Computed values

I-42d CuInTe<sub>2</sub>(001)/F-43m CuI(100) stack, lattice match 2 by HSE06 hybrid DFT (remark: not checked against measurements) → valence band offset ΔE<sub>v</sub> (positive if lower in CuI) 0.07 eV, conduction band offset ΔE<sub>c</sub> (positive if lower in CuI) -1.64 eV
Pm-3m NdB<sub>6</sub>(111)/P4/nmm LaOF(100) by r2SCAN+rVV10 with HSE06 band edges (remark: this method failed a lab check: a barrier's change between two metals on one substrate; 4f levels left out) → φ<sub>Bn</sub> 2.72 eV, φ<sub>Bp</sub> 3.67 eV